DFT results

Compound & Symmetry & System & Theory & Remark & Result \\
\hline
ScZr$_{4}$N$_{4}$ & I4/m, #87 & phosphorus at the nitrogen position ($\mathrm{P_{N}}$), 1 of 16 replaced & HSE06 hybrid DFT & - & electronic density of states near the Fermi level (within about 0.4 eV) 0.291 states/eV per atom \\
Sc$_{2}$Cu$_{2}$In & P4/mbm, #127 & (100) surface, 10.7 Å thick & r2SCAN meta-GGA & - & WF 3.50 eV \\
TiMn$_{2}$Ga$_{3}$ & Cmmm, #65 & - & MACE-MPA-0 (machine-learned potential) & - & G$_{H}$ 62.66 GPa; E$_{Hill}$ 158.1 GPa; Poisson's ratio ν$_{H}$ in the Hill approximation 0.262; isotropic aggregate V$_{P}$ 5.264 km/s; transverse acoustic velocity v$_{T}$ in polycrystalline form 2.991 km/s; Debye temperature from elastic constants 406.0 K \\
Hf3Se4 & C2/m & - & DFT (PBEsol) & - & Debye temperature from elastic constants 256.1 K \\
Rb$_{2}$VF$_{2}$Cl$_{4}$ & C2/m, #12 & (110) surface, 11.2 Å thick & DFT (PBEsol) & - & magnetic moment 0.11 Bohr magnetons per atom \\
LiNbIrAl & F$\bar{4}$3m, #216 & - & PBEsol+DMFT & - & highest long-lived on-site d-electron moment in the paramagnetic (PM) phase 0.000 μ_B; largest instantaneous d-electron local moment 1.722 μ_B \\
Mg$_{2}$NiAg & P4/mmm, #123 & - & DFT (PBEsol) & without LO-TO splitting & highest Γ-point phonon frequency 290 cm-1 \\
HfRuNiSi$_{2}$ & I$\bar{4}$m2, #119 & (100) surface, 3.8 Å thick & DFT-LDA & - & computed electronic band gap 0.00 eV \\
MgLa$_{7}$ & Fm$\bar{3}$m, #225 & neutral lanthanum vacancy ($\mathrm{V_{La}}$) (next to 12 La), supercell of 32 atoms, under magnesium-rich conditions & SevenNet-0 (machine-learned potential) & - & energy of formation 0.42 eV \\
Ni$_{2}$FeTaO$_{6}$ & R3, #146 & phosphorus at the oxygen position ($\mathrm{P_{O}}$) (site 1 of 2), 1 of 24 replaced & revPBE0 & - & computed energy gap between occupied and unoccupied states 2.203 eV; net spin magnetisation per cell 19 μ_B; highest spin magnetic moment among all atomic sites 4.121 μ_B \\
RbAgGaF6 & C2 & (100) surface, 11.5 Å film & HSE06 hybrid DFT & - & electron affinity χ 7.44 eV \\
BaCrS$_{2}$ & P4/nmm, #129 & (100) surface, 4.5 Å thick & DFT (PBEsol) & - & surface energy 0.60 J/m^2 \\
KNa$_{2}$Ag$_{3}$P$_{2}$ & R$\bar{3}$m, #166 & lead at the silver position ($\mathrm{Pb_{Ag}}$), 1 of 12 replaced & DFT (PBEsol) & - & computed energy gap between occupied and unoccupied states 0.000 eV \\
Lu$_{2}$CAt$_{2}$ & P$\bar{3}$m1, #164 & - & r2SCAN+SOC & - & computed electronic band gap 0.00 eV \\
GaVO$_{4}$ & C2/m, #12 & - & DFT (PBEsol) & doubtful & m$_{e}$* 1.72 m_e \\
ordered Si$_{0.5}$Ge$_{0.5}$SbSe$_{3}$ & R3, #146 & - & rev-vdW-DF2 & doubtful: the gap is so narrow that the bands may be inverted & harmonic mean of the directional hole effective masses 0.337 m_e \\
GdPd$_{2}$Ga$_{3}$ & P6/mmm, #191 & - & HSE06 hybrid DFT & - & volume per atom 17.6 Å3/atom \\
Al5Si & P-62m & (10-10) surface, 12.7 Å film & r2SCAN+rVV10 & - & WF 4.31 eV \\
Sc$_{8}$Ta & I4/mmm, #139 & (001) surface, 4.5 Å thick & DFT (PBEsol) & - & WF 3.14 eV \\
AtCl3 & Cmc21 & - & r2SCAN+D3(BJ) & doubtful: it relaxed to a cell whose proportions differ from the given one's by over 8% & G$_{H}$ 3.95 GPa; E$_{Hill}$ 10.67 GPa; Poisson's ratio ν$_{H}$ in the Hill approximation 0.349 \\
Y$_{2}$Hf$_{2}$N$_{3}$ & C2/m, #12 & neutral nitrogen vacancy ($\mathrm{V_{N}}$) (next to 3 Hf and 3 Y), 35-site supercell & DFT (PBEsol) & - & electronic density of states near the Fermi level (within about 0.4 eV) 0.423 states/eV per atom \\
KCr$_{5}$S$_{8}$ & C2/m, #12 & neutral potassium self-interstitial ($\mathrm{K_{i}}$), 28-site supercell & HSE06 hybrid DFT & not the ground state & computed maximum gap around the Fermi energy 1.465 eV; computed energy gap between occupied and unoccupied states 0.000 eV; net spin magnetisation per cell 31 μ_B; highest spin magnetic moment among all atomic sites 3.169 μ_B \\
TaCrGe & - & slab cut parallel to the (10$\bar{1}$0) plane, ~12 Å thick, indexed on the ordered crystal's axes & PBEsol+DMFT & - & computed electronic band gap 0.00 eV \\
LaAt$_{3}$ & Cmcm, #63 & - & r2SCAN+D4 & - & computed electronic band gap 1.88 eV \\